DFT results

Calculations on V substituting for Nb in NbS (P3m1) (1 in 18) with DFT-PBEsol yield a substitution energy of 0.23 eV.
Calculations on Cd substituting for Ag (site 3 of 7) in Ag7Al3 (Pm) (1 in 28) with DFT-PBEsol yield a substitution energy of -0.04 eV.
With r²SCAN+rVV10, we obtain for S incorporated on the O sublattice (S<sub>O</sub>) (4-fold site) in MoLa<sub>2</sub>O<sub>6</sub> (I4<sub>1</sub>/acd) (1 of 24 replaced) a substitution energy of 4.35 eV.
With DFT-HSE06, we obtain for Fe incorporated on the Rh sublattice (Fe<sub>Rh</sub>) (next to 2 Cu, 6 Mg and 6 Rh) in CuRh<sub>6</sub>Mg<sub>5</sub> (C2/m) (1 of 12 replaced) (remark: doubtful: it includes the strain energy of another functional's geometry) a substitution energy of 0.30 eV.
With DFT-HSE06, we obtain for Zn incorporated on the In sublattice (Zn<sub>In</sub>) in InPt<sub>4</sub> (C2/c) (1 of 6 replaced) a substitution energy of 0.44 eV.
With DFT-r2SCAN, we obtain for Sc incorporated on the Nb sublattice (Sc<sub>Nb</sub>) in cation-ordered rock-salt lithium orthoniobate (1 of 4 replaced) a substitution energy of 4.16 eV.
With PET-OMat-S (machine-learned potential), we obtain for P incorporated on the S sublattice (P<sub>S</sub>) (3-fold site) in HfCuTlS<sub>3</sub> (Cmcm) (1 of 18 replaced) a substitution energy of 1.81 eV.
With DFT-HSE06, we obtain for In incorporated on the Ag sublattice (In<sub>Ag</sub>) in Ag<sub>2</sub>Pd<sub>9</sub>Mo (P4/mmm) (1 of 4 replaced) a substitution energy of -2.27 eV.